DFT results

O vacancy in the near-interface region of SiO2 on polar-face 4H-SiC, 0.9 Å into a-SiO2 from interface 1, SiO2/4H-SiC(0001) (Si face), 2 Si neighbors / HISS (remark: one site in one model; the same calculation in HSE06 missed its lab check) / position of the +2/0 charge transition level relative to the valence-band maximum of 4H-SiC: 0.67 eV